* triclinic Zn$_{5}$CdS$_{2}$Se$_{4}$ in P1: Stillinger-Weber (force field) (remark: without LO-TO splitting) highest phonon wavenumber at q = 0 (without LO–TO splitting) 436 cm^-1
* cubic Ca$_{2}$AuP (calcium gold phosphide) in Fm-3m: vdW-DF3-opt2 (remark: without LO-TO splitting) highest phonon wavenumber at q = 0 (without LO–TO splitting) 199 cm^-1
* tetragonal CdSe (cadmium selenide) in P4$_{2}$/mnm: r²SCAN (remark: without LO-TO splitting) highest phonon wavenumber at q = 0 (without LO–TO splitting) 191 cm^-1
* trigonal InGa$_{3}$Te$_{3}$Se in P3m1, -1.5% biaxial strain in the (0001) plane: PET-OMat-S+D3(BJ) (machine-learned potential) (remark: without LO-TO splitting) highest phonon wavenumber at q = 0 (without LO–TO splitting) 282 cm^-1